DFT results

orthorhombic lanthanum disulfide (LaS2) (Pnma), V_La^0 center, La-rich by DFT-r2SCAN → unrelaxed formation energy 9.39 eV
quartz-type boron phosphate (P3121), V_O^0 center, site 6c at 0.12 0.72 0.78, O-rich by DFT-r2SCAN → unrelaxed formation energy 5.91 eV, change of net moment 0.0 μB
tetragonal PdHo2BaO5 (P4/mbm), V_O^0 center, site 8k at 0.36 0.86 0.26, O-rich by DFT-r2SCAN → unrelaxed formation energy 4.99 eV, change of net moment without 4f moments 0.0 μB
Sc2Ni2Si3 (Cmcm), neutral Si vacancy, site 8f at 0 0.43 0.07, Si-rich by DFT-r2SCAN → unrelaxed formation energy 2.45 eV, change of net moment 0.0 μB